{"compound": "Y₄Rh₂Au", "space_group": "R3̄m, #166", "system": "(101̄1) face, 8.2 Å thick film", "method": "optB88-vdW", "work function [eV]": 1.95}
{"compound": "SrTiF₆", "space_group": "Fm3̄m, #225", "system": "Bi_Ti, 1 of 4 replaced", "method": "PBEsol0", "calculated widest gap near the Fermi level [eV]": 2.879, "calculated gap between filled and empty levels [eV]": 2.265, "net spin moment of the cell [μB]": 1, "largest spin moment on one atom [μB]": 0.256}